Calculated properties

Q: What does HSE06//r²SCAN+rVV10 give for initially clean MgO(100) with 5.7 adsorbed HBr molecules per nm² (A = 1.41 nm² per surface cell) (remark: a rebuilt layer, which a real surface needn't reach)?
A: The surface-modification-induced change in vacuum level relative to the electrostatic potential at the slab center is 2.86 eV.

Q: What does r²SCAN on r²SCAN+rVV10 geometries give for a Si atom (in C3H8ClOSi; bonded to O, C and Cl, and to O of the surface) of the adsorbed product of the step O-Si(nPr)Cl2* + H2O → O-Si(nPr)Cl(OH)* + HCl (earlier: Si(nPr)Cl3 binds at O-H and loses Cl as HCl) on α-cristobalite SiO2(101) slab with single (Q3) silanols at a coverage of 4.9 nm⁻² (at a coverage of 0.61/nm²) (remark: the product may have lower forms)?
A: The Si Bader charge (ground state) is 3.02 e, the final-state Bader charge of Si, including the core-hole charge is 2.65 e and the change in adsorbate Bader electron population from the ground state to the core-hole state (overestimates electron transfer) is 0.22.

Q: What does rev-vdW-DF2 with spin-orbit coupling give for a 5-layer stack of BN in Ab Ca Bc Ca Ac stacking (atomic planes listed from the bottom, A/B/C for anions and a/b/c for cations) (remark: not checked against measurements)?
A: The CBM energy at the M point referenced to the top-surface vacuum level is -1.764 eV, the layer-projected weight of the conduction band minimum (CBM) on layer 1 from the bottom is 16 %, the layer-projected weight of the conduction band minimum (CBM) on layer 2 from the bottom is 20 %, the layer-projected weight of the conduction band minimum (CBM) on layer 3 from the bottom is 22 %, the layer-projected weight of the conduction band minimum (CBM) on layer 4 from the bottom is 26 % and the layer-projected weight of the conduction band minimum (CBM) on layer 5 from the bottom is 15 %.

Task: estimate the r²SCAN+rVV10 result for the reaction Si (adatom) + Al (top layer) → Si (top layer) + Al (adatom) (incorporation of an adatom) on clean AlN (11-20) (lateral cell area of 1.07 nm²) (remark: not checked against measurements; includes a rearrangement of the surface).
Answer: incorporation energy (negative if favorable) -0.43 eV

Task: estimate the r²SCAN result for Nb replacing Au at the peak of the γ-surface path for a 1/6[11-2] displacement on (111) in cubic Au (Fm-3m) (remark: not checked against measurements).
Answer: segregation energy at the site closest to the fault plane (negative = bound) 0.122 eV, segregation energy at the lowest-energy site near the fault (negative = bound) 0.012 eV and Δγ per 1% of sites (dilute random solution estimate) 7.2 mJ/m²

Task: estimate the CCSD(T)//ωB97X-D3(BJ) result for the gas-phase ion-pair formation e⁻ + SiHBrI2 → SiBrI2⁺ + H⁻ + e⁻ (remark: not checked against measurements).
Answer: minimum energy thermochemically required for the reaction at 0 K 10.20 eV

Task: estimate the PBE0-D3(BJ) result for gaseous CuI.
Answer: permanent dipole moment 4.34 D, HOMO eigenvalue -6.88 eV, computed HOMO–LUMO energy gap 3.96 eV, zero-point vibrational energy 1.6 kJ mol⁻¹ and S°(298 K) 256 J/(mol K)

Q: What does LDA on PBEsol geometries give for randomly located hydrogen interstitial defects (H_i) in hexagonal Ti (P6_3/mmc) (12.0 defects per 100 lattice sites)?
A: The density of states at the Fermi level is 1.2 states/(eV atom).

Task: estimate the optB88-vdW//rev-vdW-DF2 result for the dissociation of SiBr* into Br* and Si* on Si-terminated C54 TiSi2(111) (remark: not checked against measurements; the surface itself rearranges).
Answer: reaction energy with each species adsorbed separately -0.11 eV

Q: What does r²SCAN+rVV10 + harmonic transition-state theory on rescaled rev-vdW-DF2 geometries and vibrations give for oxygen in-diffusion at Ru(0001) (O areal density 1.7 nm⁻², initial state: most stable surface site, final state: most stable subsurface site no deeper than 2.15 Å)?
A: The decadic logarithm of the 200 °C rate coefficient in s⁻¹ is -31.3, the decadic logarithm of the 300 °C rate coefficient in s⁻¹ is -23.6 and the decadic logarithm of the 400 °C rate coefficient in s⁻¹ is -18.2.

Task: estimate the r²SCAN result for an O atom (bonded to 1 In, 1 Ga and 1 Zn; to 1 In, 1 Ga and 2 Zn without the defect; 2.81 Å from the defect) at interstitial H (charge -1; as H on metal; nearest metals Ga at 1.6 Å, In at 2.5 Å, In at 2.5 Å, Zn at 2.6 Å and Ga at 2.6 Å) in amorphous InGaZnO4 of low density (5.53 g/cm³) (remark: such values missed their lab check; a learned potential made the glass; usually not the lowest form at this charge).
Answer: ¹⁷O quadrupole coupling constant (C_Q) 4.81 MHz and η_Q 0.37

Q: What does PBE0-D3(BJ)//ωB97X-D3(BJ) give for the reaction MgBr2(g) + e⁻ → MgBr⁺(g) + Br⁻(g) + e⁻ (remark: not checked against measurements)?
A: The minimum energy thermochemically required for the reaction at 0 K is 8.45 eV.

Q: What does ωB97M(2)//PBE0-D3(BJ) give for the gas-phase reaction SiI3CH2CHCH2 → CH2CHCH2I + SiI2 (remark: not checked against measurements)?
A: The enthalpy of reaction at 298 K is 265.8 kJ mol⁻¹.

Q: What does r²SCAN+rVV10 give for P42/nmc tetragonal ZrO2, Zn on 9.38% of cation sites, compensating O vacancies on 4.69% of O sites (zero stress, one Zr29Zn3O61 special quasirandom structure (SQS)) (remark: this method missed its lab check; the tetragonal cell is distorted, and is tetragonal only on average)?
A: The mean static dielectric constant at fixed strain is 27.9, the smallest principal static relative permittivity, strain-clamped is 25.4, the intermediate principal static dielectric constant at constant strain is 27.4 and the highest principal component of the static clamped-strain permittivity is 30.8.

Task: estimate the ωB97M-V//ωB97X-D3(BJ) result for gaseous YI2 (name: yttrium diiodide) (remark: not checked against measurements; probably a little low, as the bonds to iodine come out too short).
Answer: vertical electron affinity (VEA) 1.57 eV and VDE of the anion 1.81 eV

Q: What does r²SCAN on HSE06 geometries give for an O monovacancy in alpha-Al2O3 (charge +1, spin 1/2, about C2 symmetry, nucleus: O with 4 Al at 1.86 to 2.00 Å, 1.93 Å from the atom with the most spin, mean of 2 alike) (remark: in a test radical the isotropic part was over 25% off the all-electron value)?
A: The isotropic hyperfine parameter a for ¹⁷O is -16.4 MHz and the anisotropic ¹⁷O hyperfine coupling constant b (A∥ = a + 2b) is -4.39 MHz.

Q: What does HSE06 give for OH on Se's site in free-standing monolayer PdSe2 (pentagonal)?
A: The q at E_F = E_VBM + E_g/2 is 0.00 e, the most positive thermodynamically stable charge is 1 e and the lowest accessible stable charge state q is -1 e.

Q: What does HSE06 on r²SCAN geometries give for an H atom (neighbours Ga at 1.56 Å (which has 3 O), Zn at 1.95 Å (4 O); nearest O at 2.40 and 2.62 Å) at an O vacancy holding one H (charge 0; as H on metal; the missing O was bonded to 2 Ga and 1 Zn; nearest metals Zn at 1.6 Å, Ga at 1.9 Å, Ga at 2.2 Å, Zn at 3.3 Å and Zn at 3.6 Å) in amorphous Ga-Zn mixed oxide with a molar Ga-to-Zn ratio of 2:1 (remark: not checked against measurements; a learned potential made the glass; this form is never the stable one in HSE06)?
A: The isotropic hyperfine coupling a_iso(¹H) is 5.5 MHz, the ¹H hyperfine coupling tensor principal component (smallest in magnitude) is 3.9 MHz, the ¹H hyperfine coupling tensor principal component (intermediate in magnitude) is 4.6 MHz and the ¹H HFCC (largest-magnitude principal component) is 7.9 MHz.

Q: What does RPBE give for Si substituting for Mo at the coincidence interface of tetragonal MoSi2(110) with Si-terminated 3C-SiC(111) (0.71 nm² per antisite atom, 4:9 surface unit cells, rotation angle 0.1°, misfit strains of -2% and -2.3% taken up by SiC) (remark: not checked against measurements; an idealized interface, with no sites tried inside the SiC)?
A: The impurity segregation energy at the most favourable site with respect to a substitutional lattice site in bulk MoSi2 (negative = exothermic) is -3.33 eV.

Task: estimate the LDA result for wurtzite GaN with 8.33% Sc on the cation sublattice (unstressed, one Ga44Sc4N48 SQS, +P to −P along the lowest unconstrained path located, 48 f.u. switched) (remark: not checked against measurements).
Answer: energy barrier for polarization reversal 108.9 meV per formula unit

Task: estimate the HSE06 result for cubic Au2InSc (Fm-3m) (at the r2SCAN equilibrium geometry).
Answer: areal ballistic conductance for transport normal to the (001) plane 0.616 ×10¹⁵ S/m², areal ballistic conductance for transport normal to the (110) plane 0.625 ×10¹⁵ S/m² and areal ballistic conductance for transport normal to the (111) plane 0.670 ×10¹⁵ S/m²

Task: estimate the rev-vdW-DF2 result for the elementary step AlHCl* + * → AlCl* + H* on RuAl(100) with Al termination (remark: this method missed its lab check).
Answer: E_a from the adsorbed reactant 0.87 eV

Task: estimate the PBE0-D3(BJ) result for gaseous [Cd(OEt)2]2.
Answer: dipole moment μ 0.03 D, HOMO energy, E_HOMO -6.72 eV, computed HOMO-LUMO energy gap 5.38 eV, ZPVE 730.7 kJ mol⁻¹, S°(298 K) 681 J/(mol K) and strongest IR band position (harmonic) 1155 cm^-1

Q: What does r²SCAN + T-matrix and Boltzmann transport give for Ge replacing Al in AlN (q = -1, without phonon-carrier scattering, orientational average) (remark: this method missed its lab check on dopants that give free carriers; the defect's scattering is probably a little low)?
A: The defect density required to reduce the lattice thermal conductivity by 10% at 300 K is 1.9e+18 cm^-3 and the defect density required to reduce the lattice thermal conductivity by 50% at 300 K is 3.3e+19 cm^-3.

Task: estimate the PBEsol result for Pca2₁ HfO2 with In on 6.25% and Nb on 6.25% of the cation sites (zero external stress, one special quasi-random Hf28In2Nb2O64 cell, domain-wall-free switching with interchange of the spacer and polar layers) (remark: not checked against measurements).
Answer: energy barrier for polarization reversal 75.3 meV per formula unit, energy difference between the reversed and initial states at fixed dopant positions 1.2 meV per formula unit and switched charge density along c divided by two (P_s) 54.4 μC/cm2

Q: What does HSE06 on r²SCAN geometries give for a Zn atom (neighbours O at 1.91, 1.93 and 1.95 Å; nearest metal Zn at 2.88 Å; 2.29 Å from the defect) at an O vacancy (charge +1; the missing O was bonded to 2 In and 1 Zn; nearest metals In at 2.0 Å, In at 2.1 Å, Zn at 2.3 Å, Zn at 2.9 Å and Ga at 3.6 Å) in amorphous oxide with a metal composition of In:Ga:Zn = 2:1:2 (remark: a learned potential made the glass; it may ionize in a larger cell; this form is never the stable one in HSE06)?
A: The spin-up minus spin-down s-electron count in the atomic PAW sphere is 0.009 electrons, the atomic p spin population (PAW sphere) is 0.010 electrons and the n_d↑ − n_d↓ in the atom's PAW sphere is 0.007 electrons.

Q: What does PBEsol give for polar orthorhombic (Pca21) HfO2 with Al on 3.12% of the cation sites and F on 1.56% of the anion sites (σ = 0, Hf31AlO63F SQS (one configuration), monodomain, direction 1 = longest axis, direction 3 = +P defined from the fluorite structure) (remark: not checked against measurements)?
A: The d33 is -1.9 pm/V, the d31 is -3.6 pm/V, the d32 is -1.9 pm/V, the d15 is -3.7 pm/V, the d24 is 7.2 pm/V and the effective d33,f of a film clamped by its substrate, along c is -3.52 pm/V.

Q: What does detailed balance with unit sticking on RPBE//rev-vdW-DF2 give for WOCl3 adsorbed on Si-terminated t-WSi2(112) (remark: the same calculation in rev-vdW-DF2 missed its lab check on binding energies; the surface itself rearranges; some starts fell apart, so it may be short-lived)?
A: The log10 of the desorption rate constant in s⁻¹ at 200 °C is 5.7, the log10 of the desorption rate constant in s⁻¹ at 300 °C is 8.1 and the log10 of the desorption rate constant in s⁻¹ at 400 °C is 9.7.

Task: estimate the rev-vdW-DF2 result for the reaction CH2N(CH2)CHC* → CH2N(CH)CHC* + H* on Ni-terminated δ-Ni2Si(100) (axes b < a < c).
Answer: C-H separation at the saddle point for the dissociating bond 1.97 Å, imaginary frequency of the transition state (magnitude, rigid slab) 296 cm^-1, total net Bader charge of the adsorbed species in the TS geometry -1.32 e and change in forward activation energy on including zero-point energy -0.17 eV

Task: estimate the HSE06 ΔSCF on r²SCAN+rVV10 geometries result for a C atom (in C3H9Si; bonded to 3 H and Si; one of 3 alike) of the adsorbed product of the step N-H* + SiMe3(NMe2) → N-SiMe3* + HNMe2 on β-Si3N4(10-10) (4.5 NH2/nm², 4.5 NH/nm²) (at a coverage of 0.76/nm²) (remark: not checked against measurements; the product may have lower forms).
Answer: C 1s BE shift referenced to C attached to 3 H and one Si in TMSDMA vapor -1.06 eV

Q: What does r²SCAN give for polar orthorhombic (Pca21) HfO2 ((111) thin film, -2% biaxial misfit strain, collective polarization reversal with the roles of the polar and spacer layers interchanged) (remark: the same calculation in r2SCAN+rVV10 missed its lab check; real films switch at far lower fields)?
A: The intrinsic coercive field from the maximum slope of the switching path, forward is 12.9 MV/cm and the E_c,int from the path's maximum slope, backward direction is 13.4 MV/cm.

Task: estimate the B2GP-PLYP-D3(BJ)//ωB97X-D3(BJ) result for cleavage of the HfCl(NH2)–Cl bond in gas-phase HfCl2(NH2) (remark: not checked against measurements; the spin-orbit correction may lower a closed shell slightly too much).
Answer: BDE(0 K) 5.22 eV